Simulation summary

[PET-OMat-S (machine-learned potential)] BAl5N5P (P3m1), +2.4% uniaxial strain along [0001]: volume = 11.1 Å³/atom